Calculated properties

beta-Nb2N (P-31m) by r2SCAN+rVV10, from the optical spectrum => ħω_p (Drude) 3.92 eV
rock-salt InTe by r2SCAN+rVV10, from the optical spectrum => ħω_p (Drude) 6.73 eV